Simulation summary

crystal; space group; system; method; remark; result
bare wurtzite ZnO(10-10); -; "etch step *ZnF + HF(g) → *ZnF-F + H (on 1 O), where F is shared with Zn (HF splitting its H-F bond; once the site has reacted with 1 HF), 1.34 nm² cell"; HSE06-D3(BJ)//r²SCAN+rVV10; not checked against measurements; "adsorption energy E_ads before reaction (negative = exothermic) -1.06 eV; ΔE_rxn from isolated reactants to product -0.99 eV; energy of the same dissociation from the separated reactants to its lowest product found, which may be bonded otherwise than in the equation -1.11 eV"
rutile SnO2; P42/mnm; Rh on Sn's site, net spin 2 μB at charge +1 and 1 μB at charge 0; r²SCAN; -; "mass-weighted displacement ΔQ between charge states +1 and 0 1.14 amu^½ Å; largest single-atom relaxation between charge states +1 and 0 0.04 Å"